Simulation summary

PtSnS2Se2, atomically thin sheet, +2% in-plane uniaxial strain perpendicular to the shortest lattice vector by r²SCAN -> mean electron mass 0.47 electron masses
Ga5AlSe6, atomically thin sheet, strained +1.5% along both in-plane axes by GGA-PBE (remark: doubtful) -> ionization potential 5.71 eV